Calculated properties

Formula & Symmetry & Method & Density [g/cm³] & Cohesive energy [eV/atom] \\
\hline
Fe2P2O7 & P-1 & r²SCAN & 3.86 & 5.33 \\